Calculated properties

Q: What does DFT-r2SCAN give for RbSc(SeO4)2 (P-3)?
A: The mean electron mass is 2.30 electron masses.